Simulation summary

gas-phase dissociative electron attachment e⁻ + AsH2(NHMe) → AsH2 + NHMe⁻ by PBE0-D3(BJ)//ωB97X-D3(BJ) (remark: not checked against measurements) => thermochemical threshold energy at 0 K 2.15 eV
GaN in the zinc blende structure with magnesium occupying 8.33% of the cation sites and oxygen 8.33% of the anion sites, stress-free, one quasi-random Ga44Mg4N44O4 cell by r2SCAN+rVV10 => mean Bader charge of Ga 1.66 e, mean Bader charge of Mg 1.70 e, mean Bader charge of O -1.46 e, mean Bader charge of N -1.68 e
Ga1 N1, technetium dopant on a gallium site, ground-state structure at each charge state q by HSE06 (remark: not checked against measurements) => lowest principal value of the elastic dipole (positive if it expands the crystal) (charge +1, Fermi level at the valence band top) 0.8 eV, middle principal value of the elastic dipole (positive if it expands the crystal) (charge +1, Fermi level at the valence band top) 5.3 eV, highest principal value of the elastic dipole (positive if it expands the crystal) (charge +1, Fermi level at the valence band top) 6.7 eV
free pair of neutral potassium and nickel atoms, lowest electronic state found, relative to the separate atoms by scalar-relativistic ωB97M-V (remark: not checked against measurements) => interaction energy (0.5 Å apart) 1014.1 eV, interaction energy (0.6 Å apart) 540.3 eV, interaction energy (0.7 Å apart) 294.4 eV, interaction energy (0.8 Å apart) 169.7 eV, interaction energy (0.9 Å apart) 102.9 eV, interaction energy (1 Å apart) 64.38 eV
low-density non-crystalline InGaZnO4 (mass density 5.24 g/cm³), O atom (bonded to 1 In and 2 Ga at 1.84 to 2.13 Å), defect-free, quenched sample 3 by r²SCAN (remark: such values missed their lab check; a learned potential made the glass) => quadrupole coupling C_Q of ¹⁷O 4.79 MHz, field-gradient asymmetry η 0.54
an isolated pair of neutral B and Os atoms, lowest electronic state found, classical scattering by the repulsive part of the potential, Os striking B at rest, by laboratory energy by scalar-relativistic r2SCAN (remark: not checked against measurements) => nuclear stopping cross section (at 1860 eV) 472 eV Å², nuclear stopping cross section (at 5579 eV) 840 eV Å², nuclear stopping cross section (at 18598 eV) 1360 eV Å², nuclear stopping cross section (at 55793 eV) 1870 eV Å²
an O vacancy in amorphous Ga-Zn oxide (Ga:Zn = 1:2), mean over sites by HSE06 (remark: a learned potential made the glass; probably too shallow; leaves out levels buried in the valence band, so may be too shallow) => filled Kohn-Sham defect level relative to the conduction band minimum (charge 0) -1.85 eV
Cu-doped Ir Σ5 (310)[001] symmetric tilt grain boundary (fcc), one solute atom per 0.94 nm² by GGA-PBEsol (remark: only its sign in r2SCAN was checked against measurements) => Rice-Wang change in the work of separation per solute atom (negative if embrittling) (solute at its most stable site on either fracture surface) -1.07 eV
3C-SiC (F-43m), interstitial Pt by DD-RSH-CAM (remark: a lower state may be missing; this method missed its lab check on levels) => emission width at 300 K (hole capture at charge 0) 0.38 eV
gas-phase reaction SiH2(CH3)2 → SiH2CH3 + CH3 by a collision-limit estimate on ωB97M(2)//PBE0-D3(BJ) with Lindemann falloff (remark: not checked against measurements) => log10 of an upper bound on the rate constant in s⁻¹ (300 °C, in 100 Pa of N2) -16.2
diamond-cubic germanium (Fd-3m), Se_Ge defect, neutral by r²SCAN (remark: rough, as its electronic state depends on the k-points) => distance from Se to Ge (the nearest Ge) 2.60 Å, distance from Se to Ge (the 2nd to 4th nearest Ge) 2.62 Å
otherwise H-covered GaN(0001), reaction NH2* + H* → NH3(g) (recombinative desorption) at two neighbouring top atoms (Sc-NH2 and Ga-H), H on three top atoms in four, 1.05 nm² cell by transition-state theory on RPBE//r2SCAN+rVV10 (remark: r2SCAN+rVV10 missed its lab check on barriers; the products lie above the transition state; the surface rearranged as it relaxed) => log10 of the rate constant of crossing the barrier in s⁻¹ (700 °C) 4.6, log10 of the rate constant of crossing the barrier in s⁻¹ (900 °C) 6.2, log10 of the rate constant of crossing the barrier in s⁻¹ (1100 °C) 7.4
gaseous BCl2(OH2), name: aquadichloroboron by ωB97M-V//ωB97X-D3(BJ) (remark: spin-contaminated) => change in the anion's energy on relaxing from the neutral's geometry (the anion is in loosely held pieces) -1.42 eV
gas-phase reaction Si(CH3)3(OCH3) + SiH3NHSiH3 → Si(CH3)3(N(SiH3)2) + CH3OH, second reactant: a molecular model of an imide bridge; surface modeled: silicon nitride by ωB97X-D3(BJ) => reaction entropy at 298 K and 1 bar -26.4 J/(mol K), zero-point contribution to the reaction enthalpy 2.1 kJ/mol
H on Te's site in free-standing monolayer 2H-MoTe2 by r2SCAN+rVV10 (remark: a lower bound, as the guest's own compounds aren't counted; not checked against measurements) => formation energy when neutral (Mo-rich, with H from H2 gas) 1.65 eV, formation energy when neutral (Te-rich, with H from H2 gas) 1.98 eV
bare Ru(0001), surface Ru atom (bonded to 9 Ru, and to N of the adsorbate; level with the adsorbate-free surface's top heavy atom) beside the adsorbed product of the step aniline → NHPh* + H* (aniline dissociates at a bond to H), coverage 0.99 per nm² by r2SCAN on r2SCAN+rVV10 geometries (remark: the product may have lower forms) => Bader charge of Ru (ground state) 0.18 e, Bader charge of Ru (with the core hole, counting its charge) -0.13 e